First-principles data

r2SCAN gives ZrAs (#160) a resistivity–mean free path product along the worst axis of 85.5 ×10⁻¹⁶ Ω m². r2SCAN gives Sc$_6$C$_2$Bi$_3$ (#139) a resistivity–mean free path product along the worst axis of 176 ×10⁻¹⁶ Ω m². r2SCAN predicts that La$_8$NiIr$_3$Au$_4$ (#166) has a resistivity–mean free path product along the worst axis of 26.0 ×10⁻¹⁶ Ω m². r2SCAN gives high-temperature LaIr$_2$Si$_2$ a resistivity–mean free path product along the worst axis of 34.3 ×10⁻¹⁶ Ω m². r2SCAN gives Pt2InBi2 (P21/m) a resistivity–mean free path product along the worst axis of 35.8 ×10⁻¹⁶ Ω m². r2SCAN gives Hf$_5$MnRu$_4$ (#123) a resistivity–mean free path product along the worst axis of 37.2 ×10⁻¹⁶ Ω m² and a spin polarization of the current of 0.0 %. r2SCAN gives FeRhAl$_2$ (#139) a resistivity–mean free path product along the worst axis of 23.1 ×10⁻¹⁶ Ω m². r2SCAN gives Ca$_2$MgSn$_2$ (#127) a resistivity–mean free path product along the worst axis of 40.8 ×10⁻¹⁶ Ω m² and a spin polarization of the current of 17 %. r2SCAN predicts that Y4NiPt3 (Pmm2) has a resistivity–mean free path product along the worst axis of 27.6 ×10⁻¹⁶ Ω m². r2SCAN predicts that Sr2NiCu3Ge4 (P-4m2) has a resistivity–mean free path product along the worst axis of 37.8 ×10⁻¹⁶ Ω m². r2SCAN gives Pd$_3$Ag$_4$Bi (#139) a resistivity–mean free path product along the worst axis of 16.1 ×10⁻¹⁶ Ω m². r2SCAN gives Sc$_4$RhTe (#62) a resistivity–mean free path product along the worst axis of 81.0 ×10⁻¹⁶ Ω m². r2SCAN gives HfSb2 (Pnnm) a resistivity–mean free path product along the worst axis of 134 ×10⁻¹⁶ Ω m². r2SCAN predicts that PuNi$_4$ (#12) has a resistivity–mean free path product along the worst axis of 25.4 ×10⁻¹⁶ Ω m² and a spin polarization of the current of -50 %. r2SCAN+rVV10 gives Pd$_2$IrTe$_6$ (#162) a resistivity–mean free path product along the worst axis of 26.2 ×10⁻¹⁶ Ω m². r2SCAN gives CaLaCu2 (P21/m) a resistivity–mean free path product along the worst axis of 42.7 ×10⁻¹⁶ Ω m².